Simulation summary

| formula | space group | functional | result |
|---|---|---|---|
| CoSbPO6 | P312 | r²SCAN+U+rVV10 | density 5.64 g/cm³; energy above competing phases 198 meV/atom |
| pyrochroite manganese(II) hydroxide | P-3m1 | r²SCAN+U | net moment per magnetic atom with spins free to turn 0.00 μB |